DFT results

Mg8AlSi7As16 (P-4) was studied in r2SCAN, where its formation energy equals -0.42 eV per atom.
Within r2SCAN, Ni3Cd2Sn (Cm) is found to have a formation energy of -0.04 eV per atom.
Zr2CO2 (P-3m1) was studied in r2SCAN, where its formation energy equals -2.51 eV per atom.
AgHfF7 (P2_1) was studied in HSE06, where its formation energy equals -2.51 eV per atom.
Within r2SCAN, ZrGaGe2 (Cmcm) is found to have a formation energy of -0.45 eV per atom.
NaBC (P-6m2) was studied in r2SCAN, where its formation energy equals -0.11 eV per atom.
Within r2SCAN+D4, V2O5 (P4/n) is found to have a formation energy of -2.51 eV per atom. Measurements on V2O5 (Pmmn) find a formation enthalpy of -373 kcal/mol, or -2.31 eV/atom (298 K).
Gd7ScSi6O24 (R3) was studied in r2SCAN, where its formation energy equals -3.44 eV per atom.
Within HSEsol, Ba8Bi8AtCl39 (P1) is found to have a formation energy of -1.73 eV per atom.
Within r2SCAN+rVV10, RbVN2 (Cmce) is found to have a formation energy of -0.96 eV per atom.
TiWMn2 (Fm-3m) was studied in r2SCAN, where its formation energy equals -0.08 eV per atom.
Within r2SCAN+rVV10, KSiTe2 (I-42m) is found to have a formation energy of -0.54 eV per atom.
Ba8Bi4Rh3IrO20 (P1) was studied in r2SCAN+rVV10, where its formation energy equals -2.00 eV per atom.
Within r2SCAN, Hf3Ru2Pb2 (I4/mmm) is found to have a formation energy of -0.41 eV per atom.
YB3C3 (Pm-3n) was studied in HSE06, where its formation energy equals -0.11 eV per atom.
Li4Cu2AlSn2BS10 (P222_1) was studied in HSE06, where its formation energy equals -0.86 eV per atom.
Within r2SCAN, Li2Al2W3TeO16 (P1) is found to have a formation energy of -2.33 eV per atom.
Sc2BAs3O12 (P6_3/m) was studied in r2SCAN, where its formation energy equals -2.24 eV per atom.
Within r2SCAN, Pt2Ag3 (R-3m) is found to have a formation energy of -0.07 eV per atom.
Within r2SCAN, Fe4Pt3Ga (I4/mmm) is found to have a formation energy of -0.33 eV per atom.
Sn(SeO4)F2 (P4/n) was studied in r2SCAN+rVV10, where its formation energy equals -1.44 eV per atom.
Within r2SCAN, Ta3Au2N2 (P6_3/mmc) is found to have a formation energy of -0.67 eV per atom.
Within optB86b-vdW, CsAl2SbTe2 (P-4m2) is found to have a formation energy of -0.59 eV per atom.
HfZrC2 (R-3m) was studied in r2SCAN, where its formation energy equals -1.04 eV per atom.